DFT results

Ga$_{7}$AlAs$_{8}$ (gallium aluminum arsenide) (F-43m), Ru$_\text{Al}$, alloy with ordered site occupancies by DD-RSH-CAM → nearest-neighbor Ru-As distance (charge state -2) 2.43 angstrom, ruthenium displacement from the lattice site in the -2 charge state 0.01 angstrom